lithium nitridotungstate (Li6WN4) in No. 137 by r2SCAN => highest phonon frequency 920 cm-1, mean phonon frequency 440 cm-1, Debye temperature of the mean phonon frequency 845 K, widest phonon gap 105 cm-1, zero point energy 81.9 meV/atom, isochoric specific heat at 298 K 0.672 J/(g K)
LiMnVF6 in No. 150 by r2SCAN+U => rms displacement along one axis at 0 K (Li) 0.087 Å, rms displacement along one axis at 0 K (Mn) 0.045 Å, rms displacement along one axis at 0 K (V) 0.040 Å, rms displacement along one axis at 0 K (F) 0.063 Å